Compound  Space group  Case  Functional  Remark  E_f [eV atom⁻¹]  measured
Nb5Ga2C3  R-3m  -  PBEsol  -  -0.64  -
Co4 Mn3  I4/mmm  -  PBEsol  -  0.06  -
Bi1 Ga1 Hf2 Ni2  P-4m2  -  PBEsol  -  -0.49  -
MgPbHg2Te4  I-42m  -  r2SCAN  -  -0.39  -
Co2 Ni4 Pd1 Pt1  Pmmm  -  MACE-MPA-0 (machine-learned potential)  -  0.00  -
Pb2 Sb2 Sr1  R-3m  -  LAK  -  -0.55  -
Ba2 O6 Y1 Zr1  C2/m  -  PBEsol  -  -3.14  -
F6 K2 Tc1  P-3m1  -  r2SCAN-L  doubtful: it includes the strain energy of another functional's geometry  -2.55  -
Mo2 O8 Pb1 Tl2  R-3m  -  r2SCAN  -  -1.83  -
As1 Ga3 In1 Sb3  Amm2  -  BEEF-vdW  -  -0.18  -
Al1 Ga2 In3 P3 Sb3  P31m  P31m order with 33% unlike pairs  PET-MAD-S 1.6 (machine-learned potential)  -  -0.31  -
Hg1 S1  P4_2/mnm  -  PBEsol  -  -0.15  Hg1 S1 (α (cinnabar), P3121): formation enthalpy = -58.2 kJ/mol (298 K)
Pb4 Se4 Te1 Zn1  I4mm  -  r2SCAN  -  -0.55  -
Ge3 Ta3 W1  R3m  -  MACE-MPA-0 (machine-learned potential)  -  0.14  -
Cu1 Li8  I4/mmm  -  BEEF-vdW  -  -0.01  -
VTaO4  P2/c  -  r2SCAN  -  -2.93  -
As2SO2  P1  P1 order with 56% unlike pairs  PBEsol+D3(BJ)  doubtful: it includes the strain energy of another functional's geometry  -0.74  -
LuInOSe2  P4/nmm  -  PBEsol+D3(BJ)  -  -1.82  -
As2 Mo2 P1  Imm2  Imm2 order with 30% unlike pairs  PBEsol  -  -0.34  -
B5P2AsSb2  P1  P1 order with 56% unlike pairs  PBEsol  -  0.02  -
B1 Fe6 Hf2  Fm-3m  -  PET-OMat-S (machine-learned potential)  -  -0.18  -
Al2 Se1 Te1 Zr2  P4mm  -  revTPSS  -  -0.34  -
Lu1 Na1 Te2  R-3m  -  r2SCAN  -  -1.51  -
Cu4 Ge1 Hg2 Se8 Sn1  Amm2  -  r2SCAN  -  -0.31  -